Computed values

Crystal, Space group, Case, Theory, Calculated E_g [eV]
MnRuP2, P21/m, -4.5% biaxial strain in the (100) plane, AM05, 0.00